Simulation summary

We ran MACE-MPA-0 (machine-learned potential) on AgCu4NiSn2 (Amm2) (-0.5% equibiaxial strain in (100)) and found that its energy relative to the unstrained structure is 0.303 meV atom⁻¹ and its average in-plane stress (σxx + σyy)/2 (tensile > 0) is -0.656 GPa.
We ran PBE on MgZnSn2O6 (R3) (+2% biaxial strain in the (11-20) plane) and found that its calculated lowest direct band-gap energy E_dir is 1.791 eV.
We ran r²SCAN on TaMo (Cmmm) and found that its mean density of states in a window of roughly ±0.2 eV centred on EF is 0.710 states/eV per atom and its mean Fermi velocity ⟨vF⟩ is 6.620 10⁵ m/s.
When MgZn5Bi4 (P-42m) is calculated with PBE (remark: doubtful), the mean density of states in a window of roughly ±0.2 eV centred on EF is 0.273 states/eV per atom.
When MgSnAl4O8 (F-43m) is calculated with mBJ, the calculated lowest direct band-gap energy E_dir is 2.873 eV.
When BiCuSeO (P4/nmm) (P = 16 GPa) is calculated with r²SCAN, the volume per atom is 15.1 Å³ per atom.
We ran PBE on HfWO4 (Pmn21) and found that its cell length a is 3.035 Å, its lattice parameter b is 9.819 Å, its c lattice constant is 4.911 Å, its ρ is 9.675 g/cm³, its mean nearest-neighbour distance is 2.021 Å and its min. Hf–1NN distance is 2.051 Å.
When wurtzite AlN (P63mc) (+3.6% [0001]/[1-100] shear strain) is calculated with RPBE+D4, the energy relative to the unstrained structure is 4.648 meV atom⁻¹ and the shear stress is 4.018 GPa.
When Al4PSbAs2 (I-4) (+2.4% equibiaxial strain in (001)) is calculated with PBEsol, the cell length a is 5.887 Å, the c lattice constant is 11.18 Å, the ρ is 3.517 g/cm³, the mean nearest-neighbour distance is 2.466 Å, the min. As–1NN distance is 2.469 Å and the longest center-to-vertex distance in the As coordination polyhedron is 2.510 Å.
When SnSi2Ge3 (P3m1) (-2.4% biaxial strain in the (11-20) plane) is calculated with PBE, the cell length a is 4.030 Å, the c lattice constant is 19.83 Å, the ρ is 4.587 g/cm³, the mean nearest-neighbour distance is 2.436 Å, the min. Sn–1NN distance is 2.568 Å and the longest center-to-vertex distance in the Sn coordination polyhedron is 2.631 Å.
We ran PBEsol on clausthalite (PbSe) (+2% equibiaxial strain in (001)) and found that its calculated lowest direct band-gap energy E_dir is 0.371 eV. Experiment gives unstrained PbSe (rocksalt, Fm-3m) a smallest direct gap of 0.29 eV (300 K).
When 3C-SiC (F-43m) (+3% [001]/[110] shear strain) is calculated with HSE06@PBE, the calculated lowest direct band-gap energy E_dir is 5.530 eV. As measured, unstrained SiC (3C, F-43m) has a smallest direct gap of 6.0 eV (298 K).